First-principles data

Calculations on Au3Cu2La2 [Cmcm] with r²SCAN yield a L* (CIELAB colour) of 78, an a* coordinate in CIELAB color space of 2, a CIELAB yellow-blue coordinate b* of 8 and a CIELAB chroma of 8.